At the r2SCAN + SOC level, Nb$_{2}$P$_{4}$O$_{15}$ (P2$_{1}$) shows a valence-band spin splitting of 0.00 meV and a spin-orbit-induced spin splitting in the conduction band of 0.00 meV.
At the r2SCAN + SOC level, Rb2TlSb (P21/m) shows a valence-band spin splitting of 0.00 meV, a valence-band spin-splitting coefficient α of 0.00 eV Å, a spin-orbit-induced spin splitting in the conduction band of 0.00 meV and a spin-splitting coefficient α$_{CB}$ of 0.00 eV Å.
According to r2SCAN + SOC, InSeI (P3m1) has a valence-band spin splitting of 44 meV and a spin-orbit-induced spin splitting in the conduction band of 8 meV.
According to r2SCAN + SOC, AgGaSiS$_{4}$ (I-4) has a valence-band spin splitting of 33 meV and a spin-orbit-induced spin splitting in the conduction band of 0.00 meV.